Simulation summary

Within HISS, In2GaTeSe2 (P3m1) (-0.8% uniaxial strain along [11-20]) is found to have a calculated smallest direct gap of 1.007 eV.
Ti2NbCoIr2Al6 (Amm2) was studied in OFR2, where its volume equals 14.4 Å³ per atom.
ordered In₀.₂Al₀.₈As₀.₈Sb₀.₂ (I-4m2, tetragonal) was studied in PBEsol, where its elastic constant C13 equals 49.12 GPa, its elastic constant C33 equals 92.89 GPa, its elastic constant C44 equals 43.52 GPa, its Poisson's ratio (Hill average) equals 0.276, its Vickers hardness (empirical estimate) equals 5.115 GPa and its longitudinal speed of sound in a polycrystal equals 5.064 km/s.
Within r2SCAN, MoV₂Ti (Fm-3m, cubic) (with the lattice vectors of TiNb₂Mo) (remark: doubtful) is found to have a calculated band gap of 0.00 eV.
scheelite-type VLuO₄ (I4₁/a, tetragonal) (+2.4% (110) biaxial strain) was studied in r2SCAN, where its static dielectric constant equals 17.2.
antiperovskite Li₃TeH was studied in PET-OMat-S (machine-learned potential), where its volume equals 14.7 Å³ per atom.
Within HSE06, SnNiAuIn (P3m1, trigonal) is found to have a calculated band gap of 0.00 eV.
Within r2SCAN+D3(BJ), WSTe (R3m, rhombohedral) (+1% (0001) biaxial strain) is found to have a lattice constant a of 3.379 Å, a lattice constant c of 39.86 Å, a density of 8.686 g/cm³, a mean distance to the nearest neighbour of 2.528 Å, a shortest distance from Te to its first shell of neighbours of 2.708 Å and a longest distance from Te to its first shell of neighbours of 2.710 Å.